cubic Mg7Mn [Fm-3m] (lattice parameters set to Mg7Ti values) was studied in WC, where its density of states within about 0.2 eV of the Fermi level equals 0.690 states/eV per atom, its spin polarisation near the Fermi level equals -37.66 % and its largest spin moment on one atom equals 3.880 μB.

monoclinic CaMnTe2 [C2/m] (under uniaxial strain of -0.75% in the [010] direction) was studied in PBE, where its volume equals 28.4 Å³/atom.